DFT results

* wurtzite gallium nitride (No. 186), pair made of indium on the gallium site and iron on the gallium site (InGa–FeGa), charge 0, spin 5/2, about Cs symmetry, nucleus: Ga with 4 N at 1.94 to 1.95 Å, 3.15 Å from the atom with the most spin, mean of 2 alike: DD-PBE0 on HSE06 geometries e²qQ/h for ⁶⁹Ga 3.18 MHz, Voronoi spin population of the atom 0.009 electrons
* beta-Ga2O3 (C2/m), K on Ga's site, charge -1, spin 1/2, on the Ga site with 6 O at a mean 2.00 Å, about C1 symmetry, nucleus: Ga with 4 O at 1.81 to 1.91 Å, 1.91 Å from the atom with the most spin: r²SCAN on HSE06 geometries (remark: this charge is never the stable one) e²qQ/h for ⁶⁹Ga 25.4 MHz, Voronoi spin population of the atom -0.005 electrons